Calculated properties

Within r²SCAN, a neutral Zr vacancy in LaZrPt [P4/nmm] (Zr-rich) is found to have a defect formation energy of 2.47 eV.
Within r2SCAN+rVV10, RuScSr₂O₆ [C2/m, monoclinic] is found to have a density-of-states mass of the electrons of 1.70 mₑ, a density-of-states mass of the holes of 4.20 mₑ, an electrons' least distance to the next band, among the states near their edge of 0.59 eV, an electron mass in the lightest direction of 0.52 mₑ, an electron mass in the heaviest direction of 1.03 mₑ and a distance from the electrons' edge to the other spin's of 0.00 eV.
The (110) facet of Hf₂CoN₂ [I4/mmm, tetragonal] was studied in r²SCAN, where its surface energy equals 1.98 J/m².
MgSbO₂Cl [P2₁/m, monoclinic] was studied in HSE06, where its calculated band gap equals 4.35 eV.
A neutral N vacancy in Sc3Zr5N8 [R-3m] was studied in r2SCAN with the RPA's correction, where its energy of a vacancy of N with the RPA's correction equals 3.76 eV.
TaTe₄ (tantalum tetratelluride) [P4/mcc, tetragonal] was studied in r²SCAN, where its density equals 7.59 g/cm³, its energy above competing phases equals 18 meV/atom, its cohesive energy equals 3.68 eV/atom and its states at Fermi level equals 0.27 per eV per atom.
Within r²SCAN, the (101) facet of Zn₂Ni₉Mo [P4/mmm, tetragonal] is found to have a surface energy of 2.59 J/m².
Zr₃Y₂Ge₄ [Pnma, orthorhombic] was studied in r²SCAN, where its mean surface energy of the equilibrium shape equals 1.49 J/m², its share of the equilibrium shape on its main form of face equals 21 %, its flatness of the equilibrium shape equals 1.07, its elongation of the equilibrium shape equals 1.05, its sphericity of the equilibrium shape equals 0.96 and its formation energy of a 5 nm particle equals -0.729 eV per atom.